First-principles data

Q: What does r2SCAN give for LiRbHgTe (#216)?
A: The mean electron mass is 0.36 m_e.